Simulation summary

## amorphous InGaZnO4 (cooled at 270 K/ps), O atom (of a hydroxyl; neighbours Zn at 2.00 Å (which has 5 O), Ga at 2.05 Å (6 O), In at 2.25 Å (6 O); H at 0.975 Å; 0.97 Å from the defect) at interstitial H (charge -1; as a hydroxyl; nearest metals Zn at 2.5 Å, Ga at 2.8 Å, In at 2.9 Å, Zn at 3.0 Å and Ga at 3.1 Å)
HSE06 ΔSCF on r2SCAN geometries results
remark: a learned potential made the glass; metals trap two of the electrons, and in HSE06 such forms are almost never as stable as charge +1; includes a lasting rearrangement of the glass; without the cell's charged background, about 0.2 eV higher per unit of positive charge
O 1s core-level shift (CLS) from the mean O binding energy in the pristine film: 1.50 eV